Calculated properties

Q: What does DD-RSH-CAM give for a chromium interstitial defect in B4C (tetraboron carbide) (space group Cm, monoclinic)?
A: The distance from the Cr atom to its nearest neighbour, C (charge +3) is 2.02 Å, the distance from the Cr atom to its nearest neighbour, C (charge +2) is 2.04 Å, the distance from the Cr atom to its nearest neighbour, B (charge +1) is 2.05 Å, the distance from the Cr atom to its nearest neighbour, B (charge -1) is 1.96 Å, the distance from the Cr atom to its nearest neighbour, B (charge -2) is 1.91 Å and the distance from the Cr atom to its nearest neighbour, B (charge -3) is 1.94 Å.

Task: estimate the r2SCAN result for a chromium substitutional on silicon in 4H-carborundum (2b site, CN = 4 (C), d_avg = 1.89 Å).
Answer: distance from the Cr atom to its nearest neighbour, C (charge +1) 1.90 Å, displacement of the Cr atom from the lattice site (charge +1) 0.01 Å, distance from the Cr atom to its nearest neighbour, C (charge -1) 1.99 Å and displacement of the Cr atom from the lattice site (charge -1) 0.02 Å